## (2×1) reconstruction of clean Si(001), band of the antisymmetric Si-Cl stretch of Cl bonded to Si (one mode per cell) at the reacting site after the step SiH2Cl2(g) → SiHCl2* + H* (at the two atoms of one dimer (bare Si and bare Si)), cell covering 2.4 square nanometres
DFT-PBEsol results
remark: the product may have lower forms
mean length of the stretching bonds: 2.058 Å

## gas-phase cleavage of the parent ion SiBr3I⁺ into the fragment ion SiBr3⁺ and atomic I
ωB97M-V//ωB97X-D3(BJ) results
remark: not checked against measurements
dissociation energy at 0 K: 0.81 eV

## SiClI* dissociation to SiI* + Cl* over the hexagonal MoSi2(10-11) surface with Si termination
RPBE//rev-vdW-DF2 results
remark: not checked against measurements; the surface itself rearranges
reaction energy (each species adsorbed separately): -0.43 eV

## atomic F adsorbed on Si-terminated C54-TiSi2(111) precovered with 17.6 Si per nm², 1.36 nm² cell
RPBE//rev-vdW-DF2 results
remark: the same calculation in rev-vdW-DF2 missed its lab check on clean surfaces; the surface itself rearranges; the layer rearranges into a lower form than its reference; the layer has a lower arrangement that the search missed; the search may have missed a lower arrangement of the layer
adsorption energy (negative if bound): -5.15 eV
change in adsorption energy from the clean surface (positive if weaker): -0.48 eV

## dissociation of an isolated TaF3Cl molecule into TaF2Cl and F⁻ upon capture of a free electron
r2SCAN-D4//ωB97X-D3(BJ) results
remark: not checked against measurements
thermochemical threshold energy at 0 K: 2.68 eV

## gas-phase reaction HMe-amd → CH3NCCH2 + CH3NH2, HMe-amd: N,N'-dimethylacetamidine
transition-state theory on ωB97M(2)//PBE0-D3(BJ) with Lindemann falloff results
remark: the same calculation in ωB97M-V missed its lab check on main-group rates
log10 of the rate constant in s⁻¹ (300 °C, in 100 Pa of N2): -16.3

## thermal ALD of RhAl on Al/Rh-terminated RhAl(110) from RhCp(CO)2, then Al(CH3)2Cl, then H2, doses: 10 Pa for 2 s then 100 Pa for 10 s then 100 Pa for 10 s, with 5 s purges
a mean-field microkinetic model on RPBE//rev-vdW-DF2 (worse than guessing on published processes) results
remark: this model missed its lab check; the model has no sink for the precursor's carbon, so any that stays limits growth; no growth of RhAl, with solid C favoured; that may be false, as this functional puts deposition too far uphill
net Al growth per cycle (100 °C): 0.00 atoms/nm²
net Rh growth per cycle (100 °C): 0.00 atoms/nm²
net Al growth per cycle (200 °C): 0.025 atoms/nm²
net Rh growth per cycle (200 °C): 0.025 atoms/nm²

## the reaction CCHCHCHC* → CHCHCHC* + C* on Rh(111)
rev-vdW-DF2 results
remark: this method missed its lab check
activation barrier from the adsorbed reactant: 1.68 eV

## zinc-blende SiGe [F-43m], vacancy of Si next to interstitial H, an ordered alloy, charge 0, spin 1/2, about Cs symmetry, nucleus: Ge with 3 Si at 2.40 to 2.50 Å and 1 H at 2.75 Å, 3.71 Å from the atom with the most spin, mean of 2 alike
DFT-HSE06 results
remark: rough, as it's sensitive to the k-mesh; the isotropic part lacks core polarization
principal ⁷³Ge hyperfine value (smallest in size): -20.8 MHz
principal ⁷³Ge hyperfine value (middle in size): -21.5 MHz
principal ⁷³Ge hyperfine value (largest in size): -25.2 MHz

## free-standing rock-salt (Fm-3m) MgO(210) slab with 16 cation layers, double-sided adsorption, 2 HF per side per (2×1) cell of 39 Å²
r2SCAN on r2SCAN+rVV10 geometries results
remark: not checked against measurements; sensitive to the arrangement of H
magnitude of the difference between its faces' vacuum levels: 0.00 eV

## ZrO2 glass, reaction Zr-O + H2 → Zr-H + H-O of one molecule with one Zr-O bond, for one 2.01 Å Zr–O bond chosen for its low-energy transition state, attacked Zr coordinated by 7 O, leaving O by 2 Zr, Zr–O–Zr angle 150°
transition-state theory on r2SCAN+rVV10 results
remark: not checked against measurements; a learned potential made the glass; other bonds change too; the attacked bond doesn't fully break; no tunnelling or back reaction
log10 of the prefactor in s⁻¹ (including the zero-point term, 25 °C): 12.6
log10 of the prefactor in s⁻¹ (including the zero-point term, 400 °C): 12.3
log10 of the prefactor in s⁻¹ (including the zero-point term, 900 °C): 12.0

## an intermediate of the gas-phase ligand exchange TaI5 + Al(CH3)3 → Ta(CH3)I4 + Al(CH3)2I, singlet, with both the old and the new bonds
PBE0-D3(BJ)//ωB97X-D3(BJ) results
remark: not checked against measurements
enthalpy at 298 K relative to the separated reactants: -66.1 kJ/mol

## process HCHO(g) + e⁻ → HCO(g) + H⁺(g) + 2e⁻
r2SCAN-D4//ωB97X-D3(BJ) results
remark: not checked against measurements
thermochemical threshold energy at 0 K: 17.17 eV

## InGaZnO4 [P2/m, #10], Zn–Zn complex (Zn_Ga–Zn_Ga), Ga and Zn ordered in rows, charge -1, spin 1/2, about Cs symmetry, nucleus: Ga with 5 O at 1.88 to 2.03 Å, 4.0 Å from the atom with the most spin, mean of 2 alike
DFT-HSE06 results
remark: the isotropic part lacks core polarization
isotropic ⁶⁹Ga hyperfine coupling a: -6.63 MHz
axial ⁶⁹Ga hyperfine coupling b (A∥ = a + 2b): 0.53 MHz

## oxidative attack of aqueous H2O2, accompanied by the H3O⁺ ion, on the Si–Ge bond of the Si(GeH3)(OH)2-GeH3 cluster representing SiGe, stepwise oxidation by 1 molar preassociated etchant with 3 added explicit waters
B3LYP-D4/C-PCM results
remark: this method missed its lab check; ωB97M-V's barriers for Ge and SiGe are far above those from measured etch rates
Gibbs energy rise at 25 °C (between the two points that set ωB97M-V's barrier): 63.6 kJ/mol

## a-In–Ga–Zn–O with cation ratio In:Ga:Zn = 1:3:6, H atom (of a hydroxyl; nearest O at 0.974 and 1.85 Å; its O has Zn at 1.96 Å (which has 4 O), Zn at 1.96 Å (5 O)) at interstitial H (charge -1; as a hydroxyl; nearest metals Zn at 2.4 Å, Zn at 2.4 Å, Zn at 2.6 Å, Zn at 2.7 Å and In at 2.7 Å)
HSE06 on r2SCAN geometries results
remark: such values missed their lab check, which had only other elements; a learned potential made the glass; it may ionize in a larger cell; metals trap two of the electrons, and in HSE06 such forms are almost never as stable as charge +1
quadrupole coupling C_Q of ²H: 0.263 MHz
field-gradient asymmetry η: 0.04

## NiAl [Pm-3m, #221], self-supporting film (orientation (111), thickness 0.74 nm), 9 atomic layers, Al-terminated on both sides, ordered Cl adlayer of 7.1 atoms/nm² on the top surface, T = 300 K, transport along [10-1]
DFT-r2SCAN results
remark: not checked against measurements
ballistic conductance per width (Fermi level shifted by -0.2 eV): 7.47 G₀/nm
ballistic conductance per width (Fermi level shifted by -0.1 eV): 8.00 G₀/nm
ballistic conductance per width (Fermi level shifted by +0.1 eV): 9.66 G₀/nm
ballistic conductance per width (Fermi level shifted by +0.2 eV): 10.1 G₀/nm

## 3C-SiC (F-43m) with Sb on 6.25% of the C sites (3.0×10²¹ cm⁻³), periodic array of neutral dopants, at the undoped r2SCAN lattice, no spin-orbit coupling
LAK on r2SCAN geometries results
remark: the same calculation in HSE06 missed its lab check
computed change in the band gap (undoped host with as many electrons in jellium): -0.103 eV
optical effective mass (undoped host with as many electrons in jellium): 0.414 m_e
unscreened plasma energy (undoped host with as many electrons in jellium): 3.17 eV

## hydrogenated amorphous carbon (a-C:H) with 36% H (modelled as C96H54), one Ne atom, at one cell's bottleneck, in a ring of 27 C atoms, centred 1.46 Å from the nearest atom of the undisturbed glass, closest contact Ne to H 1.97 Å
r2SCAN+rVV10 results
remark: the glass is a bond-switching model
length of the hop over the barrier: 6.5 Å
largest net move of an atom of the glass in the hop over the barrier: 0.1 Å
barrier of that single hop from its shallower side (at coarser settings): 0.76 eV
barrier of that single hop from its deeper side (at coarser settings): 0.85 eV

## loss of one H atom from adsorbed AlHCl to the Ir(111) surface, leaving AlCl* and H*
harmonic transition-state theory on rev-vdW-DF2 results
remark: this method missed its lab check on barriers; a bond is so stretched that an adsorbate may be little more than its pieces
log10 of the forward rate constant in s⁻¹ (200 °C): 12.0
log10 of the forward rate constant in s⁻¹ (300 °C): 12.3
log10 of the forward rate constant in s⁻¹ (400 °C): 12.4

## Al3Sc [Pm-3m, #221], randomly located hydrogen interstitial defects (H_i), 2.9 per 100 host lattice sites, initially placed at the site picked by a machine-learned interatomic potential
DFT-PBEsol results
remark: the interstitials may not be on their most stable site
root-mean-square displacement of the atoms from their lattice sites: 0.05 Å
largest principal strain against the perfect crystal at equal volume (in any cell, uncertain by up to 2 points): 0.2 %
mean number of Al neighbors of an interstitial: 3
mean number of Sc neighbors of an interstitial: 1

## the aqueous conversion of [In(C6H5O7)(H2O)3] (octahedral, singlet, ligand bound by 1 alcohol O and 2 carboxyl O, protonated at carboxyl O) to [In(C6H6O7)(OH)(H2O)2] (octahedral, singlet, ligand bound by 1 alcohol OH and 2 carboxyl O, protonated at carboxyl O and coordinated alcohol O), balanced by liquid water; ligand, in any protonation state: citrate
LC-ωPBE-D3(BJ)/SMD//B3LYP-D4 with no outer waters results
remark: not checked against measurements
standard Gibbs energy change at 25 °C: 19.2 kJ/mol

## SrCu4As2 [R-3m, #166], crystal structure from r2SCAN
r2SCAN+SOC + Boltzmann transport with a constant mean free path results
remark: the same calculation in r2SCAN missed its lab check
apparent carrier density from the size of the mean Hall coefficient at 295 K: 1.12 ×10²² cm⁻³
Hall mobility at 295 K per nm of mean free path: 1.73 cm²/(V s)

## CH3⁺ + CH3⁻ channel in electron-impact dissociation of gas-phase C2H6, parent molecule: ethane
r2SCAN-D4//ωB97X-D3(BJ) results
remark: not checked against measurements
thermochemical threshold energy at 0 K: 13.74 eV